Calculated properties

## decomposition of adsorbed SiFN(CH3)2 to adsorbed N(CH3)2 and adsorbed SiF on Co/Si-terminated CoSi(100)
rev-vdW-DF2 results
remark: this method missed its lab check
forward activation barrier from the adsorbed reactant: 1.04 eV

## the reaction OH* → H* + O* on Rh(111) precovered with 11.9 O per nm², 1.01 nm² cell
rev-vdW-DF2 results
remark: this method missed its lab check on clean surfaces' barriers
forward activation barrier from the adsorbed reactant: 1.49 eV
reverse reaction barrier with respect to separately adsorbed products: 0.88 eV
transition-state energy relative to that on the clean surface, both referenced to the gas phase: 1.31 eV

## CH3C(C)C(CH)O* fragmentation step giving CH3C(C)CO* + CH* on an Ru(0001) slab
RPBE//rev-vdW-DF2 results
forward activation barrier from the adsorbed reactant: 0.47 eV

## bond scission of adsorbed CHCO that gives CHC* and O* on molybdenum (110)
r2SCAN+rVV10//rev-vdW-DF2 results
remark: the same calculation in rev-vdW-DF2 missed its lab check
forward activation barrier from the adsorbed reactant: 0.73 eV

## the reaction CH3C(C)(CH3)NH2* → CH3C(C)(CH2)NH2* + H* on Co(0001)
RPBE//rev-vdW-DF2 results
remark: the barrier may be too low, as DFT didn't follow the whole path
forward activation barrier from the adsorbed reactant: 1.43 eV

## reaction Ir(EtCp)(cod)* → Ir(cod)* + (EtCp)* on Ir(111) precovered with 5.6 NH per nm², 1.61 nm² cell, cod: 1,5-cyclooctadiene
rev-vdW-DF2 results
remark: this method missed its lab check on clean surfaces' barriers; the layer has a lower arrangement that the search missed; the layer rearranges into a higher form than its reference, and a lower one may exist; the search may have missed a lower arrangement of the layer; the path may rise further; only an estimate, as no saddle converged
forward activation barrier from the adsorbed reactant: 2.08 eV
transition-state energy referenced to the vapor-phase reactant: 0.96 eV

## loss of one I atom from adsorbed SiI3 to the Ni/Si-terminated NiSi(111) surface, leaving SiI2* and I*
rev-vdW-DF2 results
remark: this method missed its lab check
forward activation barrier from the adsorbed reactant: 0.04 eV

## bond scission of adsorbed CH3NH that gives CH3N* and H* on tungsten (110)
optB88-vdW//rev-vdW-DF2 results
remark: the same calculation in rev-vdW-DF2 missed its lab check
forward activation barrier from the adsorbed reactant: 0.49 eV